First-principles data

TaRu2Al in P4/mmm by PBEsol => density of states within about 0.4 eV of the Fermi level 0.261 states/eV per atom
PdSi in P213, No. 198 by r2SCAN (remark: doubtful: the average over energy may be far from the value at the Fermi level itself, and can even change the other way) => density of states within about 0.4 eV of the Fermi level 0.355 states/eV per atom
Pt4PdNiGe3 in Pm, No. 6 by r2SCAN => density of states within about 0.4 eV of the Fermi level 0.264 states/eV per atom
Ga4In2N3As3 in P3m1, No. 156, neutral arsenic antisite on the indium site (3-fold site), periodic cell with 36 atoms by WC => density of states within about 0.4 eV of the Fermi level 0.173 states/eV per atom